First-principles data

Compound	Case	Method	Remark	Bader charge of N (ground state) [e]	Bader charge of N (with the core hole, counting its charge) [e]	Adsorbate's gain of Bader electrons with the core hole (which overstates the charge transfer)
clean β-Si3N4(0001) slab	N atom (bonded to 2 C and Si, and to Si of the surface) of intact adsorbed SiMe3(NMe2), adsorbed at a surface density of 0.67 × 10¹⁴ per cm²	r2SCAN on r2SCAN+rVV10 geometries	the surface is metastable, as it has a lower form; at best metastable, as a reacted form is lower	-1.61	-1.38	0.17